First-principles data

Within r2SCAN meta-GGA, germanium carbide (space group #136) (lattice fixed to that of SiC) (remark: without LO-TO splitting) is found to have a highest optical phonon frequency at Γ of 983 cm⁻¹.